Computed values

compound & space group & system & theory & remark & result \\
\hline
epsilon-Al$_{8}$Fe$_{5}$ & - & Sn in dilute solid solution & r2SCAN & it replaces Al; with a chemical potential of -0.25 eV for the replaced atom & heat of solution with respect to the pure elemental solute 1.28 eV \\
Ga$_{4}$Cu$_{9}$ & P-43m & Al in dilute solid solution & r2SCAN & it replaces Cu; with a chemical potential of -0.11 eV for the replaced atom & heat of solution with respect to the pure elemental solute -0.64 eV \\
hexagonal close-packed Ru & - & Ag in dilute solid solution & r2SCAN & it replaces Ru & heat of solution with respect to the pure elemental solute 2.01 eV; enthalpy of solution at saturation 2.01 eV; volume change of the host lattice 3.0 Å³ per solute atom; strongest impurity–vacancy binding energy (vacancy on a neighbouring site) 0.38 eV \\
AlTi$_{2}$N & P6$_{3}$/mmc & Fe in dilute solid solution & r2SCAN & it replaces Al; with a chemical potential of -0.78 eV for the replaced atom & heat of solution with respect to the pure elemental solute 0.56 eV \\
alpha-Ta$_{5}$Si$_{3}$ & I4/mcm & Se in dilute solid solution & r2SCAN & it replaces Si; with a chemical potential of -1.54 eV for the replaced atom & heat of solution with respect to the pure elemental solute 0.49 eV \\
Cu$_{2}$Y & Imma & Mn in dilute solid solution & r2SCAN & it replaces Cu; with a chemical potential of -0.25 eV for the replaced atom & heat of solution with respect to the pure elemental solute 0.42 eV \\
bcc Mo & - & Hf in dilute solid solution & r2SCAN & it replaces Mo & heat of solution with respect to the pure elemental solute -0.47 eV; enthalpy of solution at saturation 0.03 eV; volume change of the host lattice 4.0 Å³ per solute atom; strongest impurity–vacancy binding energy (vacancy on a neighbouring site) 0.09 eV \\
EuTlS$_{2}$ & R-3m & Sr in dilute solid solution & r2SCAN+rVV10 & it replaces Tl; with a chemical potential of -0.63 eV for the replaced atom & heat of solution with respect to the pure elemental solute -5.28 eV \\
Mo$_{9}$Se$_{11}$ & P6$_{3}$/m & Au in dilute solid solution & r2SCAN & it replaces Se; with a chemical potential of -1.12 eV for the replaced atom & heat of solution with respect to the pure elemental solute 0.71 eV \\
RhZr & Pnma & V in dilute solid solution & r2SCAN & it replaces Zr; with a chemical potential of -0.84 eV for the replaced atom & heat of solution with respect to the pure elemental solute 0.72 eV \\
SnCoMn$_{2}$ & Imm2 & Al in dilute solid solution & r2SCAN & it replaces Sn; with a chemical potential of 0.0 eV for the replaced atom & heat of solution with respect to the pure elemental solute -0.85 eV \\
211 MAX phase AlCr$_{2}$C & - & Nb in dilute solid solution & r2SCAN & it replaces Cr; with a chemical potential of -0.06 eV for the replaced atom & heat of solution with respect to the pure elemental solute -0.31 eV \\
Nb$_{4}$BaO$_{6}$ & P4/mmm & Co in dilute solid solution & r2SCAN & it replaces Nb; with a chemical potential of -0.21 eV for the replaced atom & heat of solution with respect to the pure elemental solute 1.84 eV \\
Cr3Ge & Pm-3n & dilute Rh solute & r2SCAN & it replaces Cr; with a chemical potential of 0.0 eV for the replaced atom & heat of solution with respect to the pure elemental solute -0.51 eV \\
ZrGe$_{2}$ & Cmcm & Ga in dilute solid solution & r2SCAN & it replaces Ge; with a chemical potential of -0.13 eV for the replaced atom & heat of solution with respect to the pure elemental solute -0.40 eV \\
WCoP & Pnma & dilute Zn solute & r2SCAN & it replaces W; with a chemical potential of 0.0 eV for the replaced atom & heat of solution with respect to the pure elemental solute 0.72 eV \\